gaseous WF5Cl, name: chloropentafluorotungsten by binary-encounter-Bethe (BEB) theory on G0W0 levels//ωB97X-D3(BJ) (remark: not checked against measurements) => ⟨σ$_{ion}$ v⟩ for Maxwellian electrons at kT_e = 2 eV 5.2e-17 m³/s, ⟨σ$_{ion}$ v⟩ for Maxwellian electrons at kT_e = 3 eV 7.6e-16 m³/s, ⟨σ$_{ion}$ v⟩ for Maxwellian electrons at kT_e = 5 eV 7.8e-15 m³/s, ⟨σ$_{ion}$ v⟩ for Maxwellian electrons at kT_e = 10 eV 5.8e-14 m³/s
gaseous TaF4(OSiMe3), name: tetrafluoro(trimethylsiloxo)tantalum by binary-encounter-Bethe (BEB) theory on G0W0 levels//ωB97X-D3(BJ) (remark: not checked against measurements) => ⟨σ$_{ion}$ v⟩ for Maxwellian electrons at kT_e = 2 eV 1.6e-16 m³/s, ⟨σ$_{ion}$ v⟩ for Maxwellian electrons at kT_e = 3 eV 2e-15 m³/s, ⟨σ$_{ion}$ v⟩ for Maxwellian electrons at kT_e = 5 eV 1.8e-14 m³/s, ⟨σ$_{ion}$ v⟩ for Maxwellian electrons at kT_e = 10 eV 1.2e-13 m³/s
gaseous GeCl3, name: trichlorogermyl radical by binary-encounter-Bethe (BEB) theory on G0W0 levels//ωB97X-D3(BJ) (remark: not checked against measurements) => ⟨σ$_{ion}$ v⟩ for Maxwellian electrons at kT_e = 2 eV 2.6e-16 m³/s, ⟨σ$_{ion}$ v⟩ for Maxwellian electrons at kT_e = 3 eV 2.5e-15 m³/s, ⟨σ$_{ion}$ v⟩ for Maxwellian electrons at kT_e = 5 eV 1.8e-14 m³/s, ⟨σ$_{ion}$ v⟩ for Maxwellian electrons at kT_e = 10 eV 9.6e-14 m³/s
gaseous Mo(NtBu)2(OH)2, name: bis(tert-butylimido)dihydroxomolybdenum by binary-encounter-Bethe (BEB) theory on G0W0 levels//ωB97X-D3(BJ) (remark: not checked against measurements) => ⟨σ$_{ion}$ v⟩ for Maxwellian electrons at kT_e = 2 eV 8.7e-16 m³/s, ⟨σ$_{ion}$ v⟩ for Maxwellian electrons at kT_e = 3 eV 7.1e-15 m³/s, ⟨σ$_{ion}$ v⟩ for Maxwellian electrons at kT_e = 5 eV 4.7e-14 m³/s, ⟨σ$_{ion}$ v⟩ for Maxwellian electrons at kT_e = 10 eV 2.5e-13 m³/s